DFT results

Zn_Hf near the a-HfO2/a-In3GaZn2O8 interface (site in the amorphous In3GaZn2O8 film, 0.1 Å off interface 1, CN = 6 (O)) was studied in r²SCAN (remark: one site in one model; shallow levels aren't counted), where its stable charge with the Fermi level at the VBM of amorphous In3GaZn2O8 equals 0.00 e and its stable charge with the Fermi level at the CBM of amorphous In3GaZn2O8 equals -2 e.
O interstitial near the amorphous Al2O3/amorphous In3GaZn2O8 interface (3.6 Å into the amorphous Al2O3 from interface 1, bonded to 1 Al + 1 In + 1 O at charge +1, bonded to 3 Al at charge -2) was studied in TASK (remark: one site in one model; shallow levels aren't counted), where its stable charge with the Fermi level at the VBM of amorphous In3GaZn2O8 equals 0.00 e and its stable charge with the Fermi level at the CBM of amorphous In3GaZn2O8 equals -2 e.